Simulation summary

r2SCAN+rVV10//rev-vdW-DF2 run on fluorine loss from adsorbed SiH3F (SiH3F* → SiH3* + F*) on the Ni/Si-terminated NiSi(010) slab with bulk axes b < a < c (remark: not checked against measurements; a pose with a barely broken bond is lower) finished: energy of reaction with all species adsorbed separately = -0.56 eV
rev-vdW-DF2 run on amorphous HfO2 surface carrying 6.7 × 10¹⁴ OH/cm², band of the rock of CH3 bonded to Si (the 3rd highest in wavenumber of 3 such; one mode per cell) at the reacting site after the step O-H* + SiMe3(NMe2) → O-SiMe3* + HNMe2, 1.2 nm² per periodic cell (remark: not checked against measurements; one small patch, and a learned potential made the glass; the product may have lower forms) finished: IR intensity per cell with the field normal to the surface = 0.0 km/mol
r2SCAN ΔSCF on r2SCAN+rVV10 geometries run on hydroxylated rutile SnO2(110), with 4.7 terminal OH and 4.7 bridging OH per nm², C atom (in C2H6GaO; bonded to 3 H and C) of the adsorbed product of the step O-GaEt2* + H2O → O-GaEt(OH)* + C2H6 (earlier: GaEt3 binds at O-H and loses Et as C2H6), coverage 0.78 per nm² (remark: its lab check passed, but had no case like this; the product may have lower forms) finished: C 1s BE (vs. E_vac of the adsorbate-free surface, one-point calibration to experiment) = 289.80 eV
DD-PBE0 on HSE06 geometries run on β-Si3N4 (space group P63/m), Pd on Si's site, charge 0, spin 1, about C1 symmetry (remark: the ground state is unsure) finished: total net spin on nitrogen atoms = 1.10 electrons, total net spin on palladium atoms = 0.83 electrons, total net spin on silicon atoms = 0.07 electrons
r2SCAN + Landauer transport run on Ru at the coherent twin boundary of a Σ3 (111)[1-10] symmetric tilt bicrystal of fcc Rh, dopant on Rh site, 5.33 dopant atoms/nm² (remark: this method missed its lab check on pure metals' clean boundaries; the solute hardly binds there; the solute's site lies off the boundary plane; may not be converged) finished: solute-induced increase in specific grain boundary resistance = 0.0541 fΩ m², area-normalized resistance = 0.128 fΩ m², mean electron reflection probability = 22.1 %, conductance per area from the Landauer formula = 1.727 ×10¹⁵ S/m²
r2SCAN molecular dynamics run on GaN(10-10) fully terminated with NH2 on the top Ga atoms and H on the top N atoms, one per atom, recoil ejection of NH2 from the surface, 4.192 eV of recoil energy imparted along the outward normal to the entire NH2 moiety, attached via 1 N–Ga bond with its N lying 0.73 Å beneath the topmost atom, 0.99 nm² simulation cell, 0 K, single run finished: peak force opposing NH2 ejection = 2.96 eV/Å, Δz(NH2) at peak force = 0.53 Å, off-normal angle of the NH2 trajectory as it gets clear of the surface = 26 deg, E_trans,∥(NH2) on clearing the surface = 0.06 eV, rovibrational kinetic energy of NH2 as it clears the surface = 0.02 eV, slab kinetic energy at the moment of NH2 escape = 0.08 eV
RPBE//r2SCAN+rVV10 run on slab of W(110) with preadsorbed O (0.50 ML, 2×1 pattern, threefold hollow positions) and 3.5 Cl atoms subsequently adsorbed per nm², reaction HCl(g) → Cl(surface) + 1/2 H2(g), 1.13 nm² slab cell (remark: r2SCAN+rVV10 missed its lab check) finished: avg. reaction energy, zero to current coverage = -0.90 eV
LAK on r2SCAN geometries run on amorphous In-Ga-Zn oxide (In:Ga:Zn = 4:1:1), Zn atom (bonded to 4 O and 1 H; to 4 O without the defect; 1.84 Å from the defect) at interstitial H (charge -1; as H on metal; nearest metals Ga at 1.6 Å, Zn at 1.8 Å, In at 2.5 Å, Zn at 2.7 Å and Ga at 3.1 Å) (remark: such values missed their lab check; a learned potential made the glass; usually not the lowest form at this charge; includes a lasting rearrangement of the glass) finished: QCC C_Q for Zn-67 = -17.8 MHz
PW6B95-D3(BJ)//ωB97X-D3(BJ) run on intermediate of the gas-phase protolysis Pt(CH3)2CpCl + HCl → Pt(CH3)CpCl2 + CH4, singlet state, with the old Pt-C and the new H-C as its only reacting bonds (remark: not checked against measurements) finished: enthalpy relative to the separated reactants at 298 K = 130.0 kJ mol⁻¹
B2GP-PLYP-D3(BJ)//ωB97X-D3(BJ) run on gas-phase dissociative ionization e⁻ + LaCp2Br → LaCp2 + Br⁺ + 2 e⁻ (remark: not checked against measurements) finished: thermodynamic threshold energy at 0 K = 16.54 eV
RPBE on rescaled r2SCAN geometries run on PtAl (space group No. 198), free-standing 3.9 nm thick (100) film, 32-atomic-layer slab, Al/Pt termination on both sides, each cleaved 0.92 Å above the next Al/Pt layer, in-plane current along the less conductive <100> direction at 300 K (remark: not checked against measurements) finished: Sharvin conductance per unit width with EF shifted by -0.2 eV = 16.3 G₀/nm, Sharvin conductance per unit width with EF shifted by -0.1 eV = 11.9 G₀/nm, Sharvin conductance per unit width with EF shifted by +0.1 eV = 8.62 G₀/nm, Sharvin conductance per unit width with EF shifted by +0.2 eV = 8.71 G₀/nm
ωB97M-V/SMD//B3LYP-D4 with no outer waters run on aqueous [Ca(C6H5O7)(OH)(H2O)3]²⁻ ion, distorted capped trigonal prismatic, singlet, ligand bound by 1 alcohol OH and 2 carboxyl O, protonated at coordinated alcohol O; ligand, in any protonation state: citrate finished: HOMO energy level (E_HOMO) = -9.423 eV, lowest unoccupied molecular orbital (LUMO) energy (state may be diffuse) = 0.647 eV, ΔE_solv (continuum model) = -854.3 kJ mol⁻¹, molecular dipole moment referenced to the center of mass = 22.68 D